Computed values

Calculations on a neutral V_K center in PbLi₂K₂O₄ (space group C2/m) (27-atom simulation cell, with respect to the elemental phases) with PBEsol yield a formation energy of 3.42 eV. Calculations on a neutral Co vacancy (next to 2 Co, 4 Fe and 6 Pd) in Fe2Co3Pd3 (space group P-4m2) (32-atom cell, from the pure elements) with PET-OMat-S (machine-learned potential) yield a formation energy of 1.25 eV. Calculations on a neutral Nᵢ center in Sc₂La₃Ge₃ (space group P6₃/mcm) (32-atom simulation cell, with respect to the elemental phases) with rev-vdW-DF2 (remark: doubtful: it includes the strain energy of another functional's geometry) yield a formation energy of -3.17 eV. With r²SCAN+SOC, we obtain for a neutral Se_Ta center in TaSe₄ (space group C2/c) (in the selenium-rich limit, using a cell of 30 atoms) (remark: doubtful: it includes the strain energy of another functional's geometry) a formation energy of 2.54 eV. Calculations on a neutral Liᵢ center in Cs₄Au₂AsBi (space group Amm2) (32-atom simulation cell, with respect to the elemental phases) with PBEsol+D3 (remark: doubtful: it includes the strain energy of another functional's geometry) yield a formation energy of 0.75 eV. With HSE06, we obtain for a neutral Cu vacancy in Sc2CuGa2 (space group P4/mbm) (30-atom cell, from the pure elements) (remark: doubtful: it includes the strain energy of another functional's geometry) a formation energy of 1.59 eV. Calculations on a neutral S-on-Sn antisite (next to 3 S) in Sn2SSe (space group R3m) (28-atom cell, from the pure elements) with SCAN+rVV10 (remark: doubtful: it includes the strain energy of another functional's geometry) yield a formation energy of 1.01 eV. Calculations on a neutral Ga vacancy (site 2 of 4) in InGa4AlSb6 (space group Pm) (24-atom cell, from the pure elements) with MACE-MPA-0 (machine-learned potential) yield a formation energy of 1.45 eV. With BEEF-vdW, we obtain for a neutral Hᵢ center in ordered Cd₀.₄Zn₀.₆Te (space group Cm) (30-atom simulation cell, with respect to the elemental phases) (remark: doubtful: it includes the strain energy of another functional's geometry) a formation energy of 2.16 eV. Calculations on a neutral V_Rh center (site 1 of 2) in Rh₃Ta₂ (space group Fdd2) (in the rhodium-rich limit, using a cell of 30 atoms) with r²SCAN+D3(BJ) yield a formation energy of 2.52 eV. Calculations on a neutral V_Sr center in strontium disilicide (space group R3̄m) (in the silicon-rich limit, using a cell of 24 atoms) with HSE06 (remark: doubtful: it includes the strain energy of another functional's geometry) yield a formation energy of 1.66 eV. Calculations on a neutral Te vacancy (site 3 of 6) in SnGe7Te8 (space group Pm) (32-atom cell, from the pure elements) with LAK (remark: doubtful: it includes the strain energy of another functional's geometry) yield a formation energy of 1.40 eV. With MACE-MPA-0 (machine-learned potential), we obtain for a neutral V_Sb center (site 1 of 3) in Ir₃MgSr₂Sb₄ (space group P4̄m2) (30-atom simulation cell, with respect to the elemental phases) a formation energy of 2.13 eV. With r²SCAN+D3(BJ), we obtain for a neutral Se-on-Sn antisite (site 4 of 4) in Sn4S6SeTe (space group P3m1) (36-atom cell, from the pure elements) a formation energy of 2.69 eV. Calculations on a neutral I-on-Br antisite in Cs2PdI2Br4 (space group I4/mmm) (36-atom cell, from the pure elements) with GAM (remark: doubtful: it includes the strain energy of another functional's geometry) yield a formation energy of 0.47 eV. Calculations on a neutral V_Au center in AuPtSc (space group I4mm) (27-atom simulation cell, with respect to the elemental phases) with LDA+SOC yield a formation energy of 1.46 eV. With SCAN, we obtain for a neutral V_Ag center (site 1 of 2) in In₂Ag₂GeSe₆ (space group Cc) (44-atom simulation cell, with respect to the elemental phases) (remark: doubtful: it includes the strain energy of another functional's geometry) a formation energy of 0.98 eV. With HSE06, we obtain for a neutral W_Hf center (site 2 of 3) in W₃Ti₂Hf₃C₄ (space group P3m1) (48-atom simulation cell, with respect to the elemental phases) (remark: doubtful: it includes the strain energy of another functional's geometry) a formation energy of 0.06 eV. With SevenNet-0 (machine-learned potential), we obtain for a neutral v_V center in WV₂B₆ (space group P6/mmm) (27-atom simulation cell, with respect to the elemental phases) a formation energy of 1.56 eV. Calculations on a neutral Pt vacancy in BaPtGa3 (space group I4mm) (25-atom cell, from the pure elements) with PBEsol yield a formation energy of 2.26 eV. Calculations on a neutral Cl vacancy in K3ScCl6 (space group R-3) (30-atom cell, from the pure elements) with PBEsol yield a formation energy of 3.97 eV. Calculations on a neutral V_In center (10-fold site) in In₅Ba₃ (space group P6₃/mmc) (in the barium-rich limit, using a cell of 32 atoms) with r2SCAN yield a formation energy of 0.66 eV. Calculations on a neutral Nbᵢ center in Nb₂Y₂C₃ (space group P1̄) (35-atom simulation cell, with respect to the elemental phases) with r2SCAN yield a formation energy of 4.87 eV. Calculations on a neutral Mgᵢ center in ordered Mg₀.₂₅Zn₀.₇₅Se₀.₇₅Te₀.₂₅ (space group P3m1) (32-atom simulation cell, with respect to the elemental phases) with r2SCAN yield a formation energy of 1.03 eV.